r2SCAN gives ordered Ba0.5Ca0.5F2 in R-3m (remark: doubtful: it includes the strain energy of another functional's geometry) a ΔHf of -4.14 eV atom⁻¹.